| crystal | space group | method | incompressibility [GPa] |
|---|---|---|---|
| Hf4GaC3 | P63/mmc | r²SCAN | 184 |